DFT results

| Compound | Space group | Case | expt. | Theory | Remark | Specific surface energy [J/m²] |
|---|---|---|---|---|---|---|
| PtSn4 | Ccce | (110) surface, 8.3 Å film | - | LDA | - | 0.78 |
| YNbO4 | P2/c | (001) surface, 7.9 Å film | - | r2SCAN | - | 1.04 |
| rock salt lead telluride(1 1 0) surface | - | d_slab = 4.6 Å | - | WC | doubtful: it includes the strain energy of another functional's geometry | 0.26 |
| InAlPSb(11-20) surface | P3m1 | d_slab = 4.3 Å | - | SevenNet-0 (machine-learned potential) | - | 0.29 |
| CoNiSi4 | C2/m | (100) surface, 6.2 Å film | - | PBEsol | - | 1.49 |
| silver(1 1 1) surface | - | d_slab = 4.8 Å | Ag (Fm-3m): mean surface energy = 1.14 J/m² (crystal-vapour) | MEAM (force field) | - | 0.82 |
| ordered Hg0.5Zn0.5O(11-20) surface | P3m1 | d_slab = 6.7 Å | - | PBE+D3 | doubtful: it includes the strain energy of another functional's geometry | 0.91 |
| Fe5CoNi2 | Cmm2 | (010) surface, 3.8 Å film | - | PBEsol | - | 2.64 |
| chalcopyrite-type zinc germanium phosphide(1 1 0) surface | - | d_slab = 3.9 Å | - | PET-OMat-S+D3(BJ) (machine-learned potential) | - | 0.87 |
| RhCu2 | I4/mmm | (001) surface, 5.5 Å film | - | PBEsol | - | 2.23 |
| SrGa4(1 0 0) surface | I4/mmm | d_slab = 6.6 Å | - | PET-OMAD-S (machine-learned potential) | - | 0.68 |
| Ti2NbCN2(10-10) surface | P-3m1 | d_slab = 10.6 Å | - | PET-MAD-S 1.6 (machine-learned potential) | - | 2.90 |